| Crystal | System | Theory | Remark | Result |
|---|---|---|---|---|
| the antiphase boundary on (1 1 1) with displacement vector 1/2[1 -1 0] in L12 Al3Lu | - | r2SCAN + Landauer transport | this method missed its lab check on pure metals' clean boundaries | resistance–area product (RA) 1.26 fΩ m²; electron reflection coefficient R (mean) 40.6 %; area-normalized Landauer conductance 0.3229 ×10¹⁵ S/m² |
| single Cl-for-O substitution in an amorphous oxide with cation composition In:Ga:Zn = 1:2:1 | site: O, original neighbors: Ga 1.84 Å, Ga 1.93 Å, In 2.10 Å, Zn 2.30 Å | HSE06 hybrid DFT | a learned potential made the glass; not checked against measurements; one site in one model; the ion has left its site, so it's more like an interstitial near a neutral vacancy; includes a lasting rearrangement of the glass | charge-state transition level (+/−) under the CBM -0.47 eV |
| freestanding ZrO2 membrane with (100) faces and 2 cation layers, derived from the polar oIII polymorph (Pca2_1) | polar axis along c, in-plane lattice parameters relaxed, areas refer to the as-cut cell, clean surfaces | r2SCAN+rVV10 | this method missed its lab check; the film left that phase as it relaxed, and what it became depends on the search | relative change in interlayer spacing from the bulk value for cation layers 1 and 2 (layer 1 at the surface, mean of the two faces) -8.5 % |
| Mo(110) (clean surface) | ordered monolayer of the alkyne C20H38 (R-C≡CH → RCC* + ½ H2, R = octadecyl), packing density 4.09 molecules/nm², 2 per supercell | rev-vdW-DF2 | this kind of calculation missed its lab check; such changes were mostly too negative | work function change upon coating -0.89 eV |
| amorphous ZrSiO4 network | reaction Si-O + H2O → Si-OH + H-O of one molecule with one Si-O bond, attack at Si with 4 O nearest neighbors, breaking a typical 1.64 Å bond to O, which has 1 Si and 2 Zr neighbors and bond angles of 113° and 132° with that bond | rev-vdW-DF2 on r2SCAN+rVV10 geometries | not checked against measurements; a learned potential made the glass; other bonds change too; the search is unsure in glasses with a metal | insertion energy of the intact molecule from the gas phase to a site beside the bond in the empty glass -0.76 eV |
| O interstitial in amorphous In-Ga-Zn-O (In:Ga:Zn = 1:4:1) | site where it relaxes to a peroxide ion in the 0 charge state, with one O coordinated to In at 2.19 and 2.19 Å and the other to Ga at 1.87 Å and In at 2.27 Å | HISS | a learned potential made the glass; not checked against measurements, and a related check on crystals missed; a single hole may be bound too weakly; one site in one model; includes a lasting rearrangement of the glass; a lower form of another sort isn't counted | U_eff -0.95 eV |
| Li_Zn substitutional defect at the 180° DW on (21-30) in wz-ZnO | IDB*, kink density 1 per 2.5 cells, wall displacement via kink migration, charge -1, wall coverage one defect per 89 Å² | r2SCAN+rVV10 | - | minimum bond length at Li in the minimum-energy configuration at the domain wall 1.93 angstrom; Bader partial charge of the lithium atom at its most favorable site at the domain wall 0.89 e; shortest lithium bond in the energetically preferred domain 1.95 angstrom; Li Bader charge in the more stable domain 0.89 e |
| La in place of Zr at the 180° domain wall on (100) in polar orthorhombic (Pca21) ZrO2 | with the tetragonal pattern kept and the polar layers in register, charge -1, defect at (0, 0, 0) of the non-polar parent's cell, one defect per 51 Å² of wall, wall moving with oxygen staying in its cation tetrahedron | HSE06 on r2SCAN+rVV10 geometries | not checked against measurements; depends on the cell's width | clean-wall barrier for an equal wall area 0.210 eV |
| second transition state in the aqueous cleavage of the Si-O bond of Si(OH)-O at a corner of the prism Si6O9, on the edge between its two triangles, whose other corners bear H (a cluster model of SiO2) by H3PO4 | 3 further explicit waters, etchant at 1 mol/L, associative path; at this point: Si-O breaks and 2 H transfers | ωB97M-V/SMD//B3LYP-D4 | - | Wiberg bond order (WBO) of the silicon–oxygen bond to the leaving group 0.35; partial charge on the central Si from IAO population analysis 1.87 e; IAO charge on the leaving O -0.90 e |
| amorphous SiO2 with 4.1 OH per nm² | band of the rock of CH3 bonded to C (the 2nd highest in wavenumber of 3 such; 3 modes per cell) at the reacting site before the step O-H* + O-Hf(NEtMe)3* → (O)2Hf(NEtMe)2* + HNEtMe (earlier: Hf(NEtMe)4 binds at O-H and loses NEtMe as HNEtMe), 1.5 nm² cell | r2SCAN+rVV10 | such values missed their lab check in r2SCAN+rVV10; one small patch, and a learned potential made the glass | lowest harmonic frequency in the band 885 cm^-1; upper end of the band's harmonic frequency range 899 cm^-1 |
| clean C54-TiSi2(001) | surface Si atom (bonded to Si and 3 Ti, and to C of the adsorbate; 0.1 Å above the adsorbate-free surface's top heavy atom) beside intact adsorbed CO, surface coverage 0.64 nm⁻² | r2SCAN+rVV10 | the thin slab distorts; the surface is metastable, as it has a lower form | r(Si-Si) 2.59 angstrom; minimum bond distance r_min(Si–Ti) 2.63 angstrom; max. Si-Ti bond distance 2.77 angstrom; Si(surface)-C(adsorbate) bond distance 1.91 angstrom |
| HCl + Si(OH)(OSiH3)3 → H2O + SiCl(OSiH3)3 (in water) | undissociated species, c = 1 mol/L, pure H2O as implicit solvent only | ωB97M-V/SMD//B3LYP-D4 | checked against only a few measurements | Gibbs free energy change for the reaction at 25 °C 9.4 kJ mol⁻¹; ΔrE (electronic) -0.1 kJ mol⁻¹ |